| Formula | Space group | Case | Method | Computed band-gap energy [eV] |
|---|---|---|---|---|
| CsSnBr₃ | P4/mbm, No. 127 | (001) in-plane biaxial strain of +3%, no out-of-plane cell relaxation | DFT-r2SCAN | 1.03 |
| Pt₇Pb | Fm3̄m, No. 225 | +1% biaxial strain parallel to (110) | DFT-r2SCAN | 0.00 |
| MnHfF₆ | Fm3̄m, No. 225 | AFM ↑↑↓↓ | DFT-HSE06 | 6.12 |
| CTe₂ | Pbcn, No. 60 | - | evGW@r2SCAN | 2.72 |
| NbCoSe2 | P-4m2 | +3.6% biaxial strain in the (001) plane | HSEsol | 0.00 |
| In₂Ga₃P₄As | Cm, No. 8 | at p = 6 GPa | evGW@r2SCAN | 1.99 |
| Ti₂CoZn | P4/mmm, No. 123 | - | PBEsol+DMFT | 0.00 |
| cubic perovskite PbTiO₃ | - | - | LDA+U | 1.89 |